Simulation summary

SevenNet-0 (machine-learned potential) run on AlGaN2 (space group P4/mmm) finished: average volume per atom = 9.0 Å^3/atom
MACE-MPA-0 (machine-learned potential) run on IrNiGe (space group Amm2) finished: enthalpy of formation = -0.16 eV/atom
MACE-MPA-0 (machine-learned potential) run on RuZrPb2O6 (space group I4mm) finished: minimum optical phonon frequency ω_min at the Γ point (imaginary modes negative) = -105.0 cm^-1
HSE06 run on CaLi2I4 (space group P-42m) finished: calculated Eg^dir = 5.102 eV